First-principles data

When calcium iridium boride (CaIr12B6) (space group #166) is calculated with r2SCAN meta-GGA, the reflectance (450 nm) is 56 %, the reflectance (550 nm) is 56 %, the reflectance (633 nm) is 58 % and the reflectance (650 nm) is 58 %.
We ran r2SCAN meta-GGA on Mg3Pt5 (space group Pbam) and found that its reflectance (450 nm) is 60 %, its reflectance (550 nm) is 64 %, its reflectance (633 nm) is 64 % and its reflectance (650 nm) is 65 %.
We ran r2SCAN meta-GGA on Ag4Au3Ga (space group Immm) and found that its reflectance (450 nm) is 65 %, its reflectance (550 nm) is 86 %, its reflectance (633 nm) is 88 % and its reflectance (650 nm) is 89 %.
When Sr3Zn4Ge4 (space group Immm) is calculated with r2SCAN meta-GGA, the reflectance (450 nm) is 57 %, the reflectance (550 nm) is 58 %, the reflectance (633 nm) is 53 % and the reflectance (650 nm) is 52 %.
When Ta5Ru6In (space group P2/m) is calculated with r2SCAN meta-GGA, the reflectance (450 nm) is 55 %, the reflectance (550 nm) is 54 %, the reflectance (633 nm) is 52 % and the reflectance (650 nm) is 52 %.
We ran r2SCAN meta-GGA on the Tm-Ni-In compound TmNiIn (space group #189) and found that its reflectance (450 nm) is 47 %, its reflectance (550 nm) is 52 %, its reflectance (633 nm) is 50 % and its reflectance (650 nm) is 50 %.
When Zr2PtCu (space group P21/m) is calculated with r2SCAN meta-GGA, the reflectance (450 nm) is 41 %, the reflectance (550 nm) is 51 %, the reflectance (633 nm) is 58 % and the reflectance (650 nm) is 59 %.
We ran r2SCAN meta-GGA on B2 MgHg and found that its reflectance (450 nm) is 72 %, its reflectance (550 nm) is 93 %, its reflectance (633 nm) is 92 % and its reflectance (650 nm) is 92 %.
When CaLa2Pt (space group R3m) is calculated with r2SCAN meta-GGA, the reflectance (450 nm) is 48 %, the reflectance (550 nm) is 55 %, the reflectance (633 nm) is 58 % and the reflectance (650 nm) is 59 %.
We ran r2SCAN meta-GGA on the Cu-Zn-In compound CuZnIn2 (space group #38) and found that its reflectance (450 nm) is 83 %, its reflectance (550 nm) is 83 %, its reflectance (633 nm) is 83 % and its reflectance (650 nm) is 82 %.
We ran r2SCAN meta-GGA on the Ca-Pd-Ga compound Ca2Pd4Ga5 (space group #69) and found that its reflectance (450 nm) is 47 %, its reflectance (550 nm) is 53 %, its reflectance (633 nm) is 59 % and its reflectance (650 nm) is 59 %.
We ran r2SCAN meta-GGA on the Sr-Mn-Pt compound SrMn2Pt3 (space group #191) and found that its reflectance (450 nm) is 52 %, its reflectance (550 nm) is 54 %, its reflectance (633 nm) is 60 % and its reflectance (650 nm) is 59 %.
When Ca5AgAl2 (space group I4/mcm) is calculated with r2SCAN meta-GGA, the reflectance (450 nm) is 69 %, the reflectance (550 nm) is 72 %, the reflectance (633 nm) is 70 % and the reflectance (650 nm) is 69 %.
We ran r2SCAN meta-GGA on molybdenum arsenide (Mo5As4) (space group #87) and found that its reflectance (450 nm) is 49 %, its reflectance (550 nm) is 48 %, its reflectance (633 nm) is 50 % and its reflectance (650 nm) is 51 %.
We ran r2SCAN meta-GGA on calcium rhodium silicide (CaRh3Si2) (space group #74) and found that its reflectance (450 nm) is 45 %, its reflectance (550 nm) is 51 %, its reflectance (633 nm) is 52 % and its reflectance (650 nm) is 54 %.
We ran r2SCAN meta-GGA on LaYCu10 (space group Pmmm) and found that its reflectance (450 nm) is 48 %, its reflectance (550 nm) is 55 %, its reflectance (633 nm) is 64 % and its reflectance (650 nm) is 67 %.